Calculated properties

compound  case  theory  remark  result
Cl_ads on the Se surface of free-standing monolayer 2H-MoSSe (Janus)  -  rev-vdW-DF2  not checked against measurements  E^f[D^0] with Cl₂(g) as the reservoir 0.30 eV
oxygen-vacancy–selenium complex near the interface of an amorphous SiO₂ film on amorphous InGaZnO₄  z = 1.3 Å into amorphous InGaZnO₄, with z = 0 at interface 1  HSE06  one site in one model; a metastable level; includes a wider rearrangement of the stack; this method missed its lab check  E(+3/+2) − EV, with EV of amorphous InGaZnO₄ 1.34 eV; E(+1/0) − EV, with EV of amorphous InGaZnO₄ 1.59 eV